Simulation summary

Q: What does r²SCAN ΔSCF on r²SCAN+rVV10 geometries give for a C atom (in C4F6; bonded to 2 F and C, and to C of the surface) of reacted hexafluorobutadiene (turned into C5H3F6 (with CH3 from the slab, on Si)) on α-cristobalite SiO$_{2}$(101) with OSiMe3 and OH coverages of 2.4 and 2.4 nm⁻² (θ = 0.61 nm⁻²) (remark: its lab check passed, but had no case like this; one of several forms of this termination; other products may be lower)?
A: The core-level C 1s binding energy (from the vacuum level of the adsorbate-free surface, calibrated to one measured line) is 294.45 eV.

Task: estimate the HSE06 ΔSCF on r²SCAN+rVV10 geometries result for a C atom (in C5HF6O2; bonded to H and 2 C) of reacted hexafluoroacetylacetone (enol) (split into C5HF6O2 (on Hf) and H (on O)) on clean (-111) face of HfO$_{2}$ in the monoclinic phase (θ = 0.76 nm⁻²) (remark: its lab check passed, but had no case like this; other products may be lower).
Answer: core-level C 1s binding energy (from the vacuum level of the adsorbate-free surface, calibrated to one measured line) 290.36 eV

Q: What does PBEsol ΔSCF on r²SCAN+rVV10 geometries give for a C atom (in C3H9Si; bonded to 3 H and Si) of reacted SiMe3Cl (split into C3H9Si (on Ru) and Cl (on Ru)) on bare Ru(0001) slab (θ = 0.99 nm⁻²) (remark: its lab check passed, but had no case like this; other products may be lower)?
A: The core-level C 1s binding energy (from the Fermi level, calibrated to one measured line) is 283.55 eV.

Q: What does PBEsol ΔSCF on r²SCAN+rVV10 geometries give for a C atom (in CH3; bonded to 3 H, and to 3 Mo of the surface) of the adsorbed product of the step AlMe3 → AlMe2* + Me* on bare Mo(110) slab (θ = 0.89 nm⁻²) (remark: its lab check passed, but had no case like this; the product may have lower forms)?
A: The core-level C 1s binding energy (from the Fermi level, calibrated to one measured line) is 284.35 eV.